r2SCANh gives Sn₁₅TiO₃₂ [Fmmm] a calculated band gap including spin-orbit coupling of 3.06 eV, a density ρ of 6.83 g/cc and a decomposition energy ΔEd (compound minus competing phases) of 8 meV per atom. r2SCAN+U gives Mo₇Ca₈Ba₈TeF₅₆ [P1] a calculated band gap including spin-orbit coupling of 1.43 eV. HSE predicts that Al₇ScAg₁₆B₈O₃₂ [I4̄] has a calculated band gap including spin-orbit coupling of 2.12 eV, a density ρ of 6.00 g/cc and a decomposition energy ΔEd (compound minus competing phases) of 81 meV per atom. HSEsol gives ordered Cs₅AsS₄I₀.₅Cl₁.₅ [Cm] a calculated band gap including spin-orbit coupling of 3.42 eV, a density ρ of 3.38 g/cc and a decomposition energy ΔEd (compound minus competing phases) of 59 meV per atom. HSE gives Bi₃₁LuCa₁₆O₆₄ [Cm] a calculated band gap including spin-orbit coupling of 2.82 eV. HSE predicts that Sr3P2 [I-42d] has a calculated band gap including spin-orbit coupling of 0.60 eV. r2SCANh gives CdBe₁₅Si₁₆As₁₆P₁₆ [P1] a calculated band gap including spin-orbit coupling of 1.74 eV, a density ρ of 3.45 g/cc and a decomposition energy ΔEd (compound minus competing phases) of 17 meV per atom. HSE predicts that Nb₁₅Mg₃₂AsO₇₂ [P3] has a calculated band gap including spin-orbit coupling of 5.26 eV. HSEsol predicts that ordered CuIn₀.₀₆₂₅Al₀.₉₃₇₅Se₁.₅S₀.₅ [P1] has a calculated band gap including spin-orbit coupling of 2.29 eV, a density ρ of 4.65 g/cc and a decomposition energy ΔEd (compound minus competing phases) of 7 meV per atom. r2SCANh gives Nb₁₂InBi₃O₃₆ [Cm] a calculated band gap including spin-orbit coupling of 3.43 eV, a density ρ of 6.14 g/cc and a decomposition energy ΔEd (compound minus competing phases) of 32 meV per atom. r2SCANh predicts that Hg₄Mg₄Si₈P₁₅N [P1] has a calculated band gap including spin-orbit coupling of 1.98 eV, a density ρ of 4.11 g/cc and a decomposition energy ΔEd (compound minus competing phases) of 53 meV per atom. HSE gives Ca2NbO4 [Pbam] a calculated band gap including spin-orbit coupling of 1.93 eV. HSEsol gives Cd₂₃Mg₈GeSe₃₂ [P4̄2m] a calculated band gap including spin-orbit coupling of 1.10 eV, a density ρ of 5.08 g/cc and a decomposition energy ΔEd (compound minus competing phases) of 26 meV per atom. r2SCANh predicts that Cd₈Mg₈O₁₅Se [P1] has a calculated band gap including spin-orbit coupling of 2.36 eV, a density ρ of 6.25 g/cc and a decomposition energy ΔEd (compound minus competing phases) of 167 meV per atom. HSEsol predicts that Mg4Cd11ZnTe16 [I-42m] has a calculated band gap including spin-orbit coupling of 1.63 eV, a density ρ of 5.34 g/cc and a decomposition energy ΔEd (compound minus competing phases) of 4 meV per atom. r2SCANh gives Be₁₅HgTe₈S₈ [C2] a calculated band gap including spin-orbit coupling of 2.84 eV, a density ρ of 4.46 g/cc and a decomposition energy ΔEd (compound minus competing phases) of 115 meV per atom. r2SCANh predicts that Sr₂₄InSb₈O₂₄B₇ [P6̄m2] has a calculated band gap including spin-orbit coupling of 2.52 eV, a density ρ of 4.38 g/cc and a decomposition energy ΔEd (compound minus competing phases) of 63 meV per atom. r2SCANh gives Ba8TaNb15O48 [Cm] a calculated band gap including spin-orbit coupling of 3.54 eV, a density ρ of 5.70 g/cc and a decomposition energy ΔEd (compound minus competing phases) of 24 meV per atom. r2SCANh predicts that Ga₇BiAg₈Se₈S₈ [P1] has a calculated band gap including spin-orbit coupling of 1.77 eV, a density ρ of 5.35 g/cc and a decomposition energy ΔEd (compound minus competing phases) of 34 meV per atom. r2SCANh gives Zr4Mo7O28(SO4) [P1] a calculated band gap including spin-orbit coupling of 4.10 eV, a density ρ of 4.58 g/cc and a decomposition energy ΔEd (compound minus competing phases) of 39 meV per atom. HSE06 (with r2SCAN's spin-orbit coupling added) gives BaGeTeO₆ [P6̄c2] (gap: HSE06, wavelength: 589, thickness: 500) a calculated band gap including spin-orbit coupling of 4.95 eV and a calculated Eg^dir − Eg (with SOC) of 0.30 eV. r2SCANh predicts that ordered Cd₀.₁₂₅Zn₀.₈₇₅TiN₂ [P1] has a calculated band gap including spin-orbit coupling of 3.37 eV, a density ρ of 5.03 g/cc and a decomposition energy ΔEd (compound minus competing phases) of 21 meV per atom. r2SCANh predicts that Sn₁₂PbBa₃O₁₆ [P6̄] has a calculated band gap including spin-orbit coupling of 2.43 eV, a density ρ of 6.25 g/cc and a decomposition energy ΔEd (compound minus competing phases) of 72 meV per atom. r2SCANh predicts that Nb₈Ga₇BO₃₂ [Cm] has a calculated band gap including spin-orbit coupling of 4.52 eV, a density ρ of 5.02 g/cc and a decomposition energy ΔEd (compound minus competing phases) of 51 meV per atom. r2SCANh predicts that MgZn15Ta8N24 [P1] has a calculated band gap including spin-orbit coupling of 3.44 eV, a density ρ of 7.66 g/cc and a decomposition energy ΔEd (compound minus competing phases) of 4 meV per atom. HSE gives La24HfTi11O60 [Pm] a calculated band gap including spin-orbit coupling of 5.13 eV. HSE predicts that LaPr3Ga4O12 [Pm] (remark: 4f levels left out) has a calculated band gap including spin-orbit coupling of 5.49 eV. HSE06+D3 gives N₁₆S₁₅F₄₈Se [Cm] a calculated band gap including spin-orbit coupling of 4.93 eV, a density ρ of 2.24 g/cc and a decomposition energy ΔEd (compound minus competing phases) of 498 meV per atom. r2SCANh gives ordered Mg₀.₀₆₂₅Cd₀.₆₈₇₅Zn₀.₂₅S [I4̄2m] a calculated band gap including spin-orbit coupling of 2.45 eV, a density ρ of 4.48 g/cc and a decomposition energy ΔEd (compound minus competing phases) of 16 meV per atom. r2SCANh predicts that Sc₁₁Bi₁₂LuO₄₈ [C2] has a calculated band gap including spin-orbit coupling of 2.52 eV, a density ρ of 7.25 g/cc and a decomposition energy ΔEd (compound minus competing phases) of 28 meV per atom. HSE predicts that Be₃₅SnC₃₆N₇₂ [I4̄2m] has a calculated band gap including spin-orbit coupling of 3.70 eV. HSEsol predicts that ordered Ag₅Sn₀.₁₂₅Si₀.₈₇₅O₄ [Cm] has a calculated band gap including spin-orbit coupling of 1.54 eV, a density ρ of 7.65 g/cc and a decomposition energy ΔEd (compound minus competing phases) of 33 meV per atom.